Calculated properties

Calculations on Sr$_{2}$CaS$_{3}$ [Immm, No. 71] with r2SCAN+rVV10 yield a stiffness coefficient c$_{44}$ of 29.4 GPa, a stiffness coefficient c$_{55}$ of 55.1 GPa and a stiffness coefficient c$_{66}$ of 29.5 GPa. With DFT-r2SCAN, we obtain for MnRh$_{2}$Ga$_{4}$ [P4/mmm, No. 123] a stiffness coefficient c$_{11}$ of 239 GPa, a stiffness coefficient c$_{12}$ of 53.7 GPa, a stiffness coefficient c$_{13}$ of 132 GPa, a stiffness coefficient c$_{33}$ of 187 GPa, a stiffness coefficient c$_{44}$ of 76.4 GPa and a stiffness coefficient c$_{66}$ of 10.1 GPa.